According to DFT-LDA, BaCo2N2 (I4/mcm) has a computed E_gap of 0.00 eV.